DFT results

formula & system & functional & manganese–silicon separation for the 4th closest Si in the combined coordination environment of Mn and its unrelaxed site [Å] & k_stretch(Mn–Si) for the 4th closest Si to Mn among those adjacent to it or to its initial site [eV/Å²] \\
\hline
4H-silicon carbide & manganese atom occupying a carbon lattice site, 4H, C(k) site, q = +2, 3 unpaired electrons, off-center Mn resembling an interstitial-vacancy pair & r2SCAN meta-GGA & 3.32 & -1.2 \\